attack of H3PO4 in water that splits the In–N bond of [In(OH)3–NH2]⁻ (an anionic cluster modeling InN in an alkaline environment), 3 additional explicit water molecules, 1 M etchant, pathway in which the metal first binds the incoming group by ωB97M-V/SMD//B3LYP-D4 (remark: this method missed its lab check; the metal has fewer neighbors than in many solids, so may react far more easily than its film; the metal may hold too few waters; ωB97M-V's barriers on metals are below measured ones) → Gibbs energy of activation at 25 °C taken as the largest increase from the reactants or any preceding minimum 49.7 kJ/mol, log10 of the reaction rate per bond in 1/s from the Eyring equation at 25 °C with 1 M etchant 4.1
NbBr3 on the Si-terminated (10-12) surface of NbSi2 by r2SCAN+rVV10//rev-vdW-DF2 (remark: the same calculation in rev-vdW-DF2 missed its lab check; the surface itself rearranges) → adsorption energy (negative values indicate binding) -4.65 eV, formation energy referenced to solid Nb and gas-phase HBr and H2 -5.43 eV
gaseous NH2SiH2NHSiH2Cl by ωB97X-D3(BJ) → electric dipole moment 1.26 D
elementary step *Al(C2H5)2(acac) → *Al(C2H5)2 + *acac on the Al/Co termination of CoAl(110), acac: acetylacetonate by RPBE//rev-vdW-DF2 (remark: the program warned about an electronic state; DFT didn't follow the whole path; the reactant is unbound in this method, so this means little) → activation barrier relative to the adsorbed reactant 0.96 eV
surface reaction MoOCl4_ads → MoOCl3_ads + Cl_ads on Mo(110) with 10.7 × 10¹⁴ cm⁻² of preadsorbed O, supercell area of 1.12 nm² by rev-vdW-DF2 (remark: this method missed its lab check on clean surfaces' barriers; the layer has a lower arrangement that the search missed; the barrier may be far too high, as the path may not begin at the reactant's lowest pose; the layer rearranges into a higher form than its reference, and a lower one may exist; a lower path, on which other bonds change too, may exist; the clean surface's value is doubtful) → TS energy shift, covered minus clean surface, gas-referenced 3.57 eV
fluorinated (-111) surface of monoclinic ZrO2 with 18.0 F atoms per nm², ligand transfer F* + SiCl2(CH3)2 → Cl* + SiFCl(CH3)2, which hands Cl to a top Zr atom (originally bonded to 5 F and 3 O), 1.33 nm² supercell by transition-state theory on HSE06-D3(BJ)//r2SCAN+rVV10 (remark: r2SCAN+rVV10 missed its lab check on barriers; the products lie above the transition state; the starting site has a lower form; the surface is metastable, as it has a lower form) → log10 of the reaction rate per free site (s⁻¹) from the gas at 1 Torr and 150 °C -6.4, log10 of the reaction rate per free site (s⁻¹) from the gas at 1 Torr and 250 °C -5.1, log10 of the reaction rate per free site (s⁻¹) from the gas at 1 Torr and 350 °C -4.3, log10 of the rate coefficient in s⁻¹ for crossing the activation barrier from the adsorbed state, 150 °C -2.7, log10 of the rate coefficient in s⁻¹ for crossing the activation barrier from the adsorbed state, 250 °C 0.0, log10 of the rate coefficient in s⁻¹ for crossing the activation barrier from the adsorbed state, 350 °C 1.8
the gas-phase reaction SnH3(NHtBu) → SnH3 + NHtBu by ωB97M-V//PBE0-D3(BJ) (remark: not checked against measurements) → enthalpy of bond dissociation at 298 K 282.3 kJ/mol, G(products) − G(reactants) at 298 K and 1 bar 232 kJ/mol, G(products) − G(reactants) at 500 K and 1 bar 196 kJ/mol, G(products) − G(reactants) at 700 K and 1 bar 161 kJ/mol
gaseous Ni(CO)2(OH2)⁻, doublet, in loosely held pieces, anion of: aquadicarbonylnickel by ωB97X-D3(BJ) → net atomic charge of nickel in the Hirshfeld scheme -0.25 e, net Hirshfeld spin population at the Ni site 0.02
amorphous SiO2 with 4.1 OH per nm², reaction [C4H7O2]* + HfCp(NMe2)3 → NMe2* + [C4H7O2]Hf(C5H5)(NMe2)2 (HfCp(NMe2)3 = (cyclopentadienyl)tris(dimethylamido)hafnium) at a full inhibitor layer of butanoic acid (bound by nPrCOOH + OH* → C4H7O2* + H2O; 3.4 per nm²), 1.45 nm² cell, gas at 10 Pa by transition-state theory on HSE06-D3(BJ)//r2SCAN+rVV10 (remark: not checked against measurements; from a constrained structure, not a true saddle; one patch of a glass that a learned potential made; the slab has a lower form; with estimated vibrations) → log₁₀ of the net reaction rate per surface site (s⁻¹) at 150 °C, side reactions ignored -24.8, log₁₀ of the net reaction rate per surface site (s⁻¹) at 250 °C, side reactions ignored -21.0, log₁₀ of the net reaction rate per surface site (s⁻¹) at 350 °C, side reactions ignored -18.4
amorphous Ga-Zn oxide (Ga:Zn = 1:2), Ga atom (bonded to 4 O; 3.85 Å from the defect) at interstitial H (charge +1; as a hydroxyl; nearest metals Ga at 2.4 Å, Zn at 2.4 Å, Zn at 2.4 Å, Zn at 2.7 Å and Zn at 2.9 Å) by HSE06 on r2SCAN geometries (remark: such values missed their lab check; a learned potential made the glass; includes a lasting rearrangement of the glass) → ⁷¹Ga quadrupolar coupling constant C_Q -8.0 MHz
monoclinic HfO2 (P21/c, No. 14), S_O-N_O associate, charge -1, on the O site with 3 Hf at 2.04 to 2.14 Å and the O site with 4 Hf at 2.14 to 2.25 Å, atom: Hf with 5 O at 2.10 to 2.22 Å, 1 N at 2.12 Å and 1 S at 2.38 Å, 2.1 Å from the defect by DFT (r2SCAN) → ground-state Bader charge of Hf 2.50 e, change in Hf Bader charge relative to the perfect crystal -0.15 e
AlN(10-10), with one NH2 on each top Al and one H on each top N, band of the Al-N stretch of NH bonded to Al and Hf (mixed with the motion of the slab's own bonds; one mode per cell) at the reacting site after the step N-H* + Hf(NEtMe)4 → N-Hf(NEtMe)3* + HNEtMe, 0.9 nm² cell by rev-vdW-DF2 (remark: the product may have lower forms) → harmonic vibrational frequency 783 cm-1
amorphous InGaZnO4 with a low mass density of 4.75 g cm⁻³, Zn atom (bonded to 4 O at 1.85 to 2.18 Å), sample 3, generated by quenching, no defect introduced by r2SCAN with semicore states (remark: such values missed their lab check; a learned potential made the glass) → ⁶⁷Zn quadrupolar coupling constant C_Q -37.1 MHz
product complex for the gas-phase protonolysis reaction SiH3N(CH3)2 + HCOOH → SiH3OCHO + HN(CH3)2, spin-zero state by r2SCAN-D4//ωB97X-D3(BJ) (remark: not checked against measurements) → H − H(separated reactants) at 298 K -76.4 kJ/mol
O vacancy with added H and F near the interface of amorphous SiO2 on amorphous InGaZnO4, 5.6 Å deep in a-SiO2, measured from interface 1 by DFT (r2SCAN) (remark: one site in one model; one charge is only metastable; the same calculation in HSE06 missed its lab check) → thermodynamic transition level ε(+2/0) relative to the valence band maximum of amorphous InGaZnO4 2.77 eV
gaseous GaMeI⁻, singlet, anion of: iodo(methyl)gallium by ωB97X-D3(BJ) → ZPVE 0.944 eV, smallest harmonic wavenumber 117 cm-1, largest harmonic wavenumber 3097 cm-1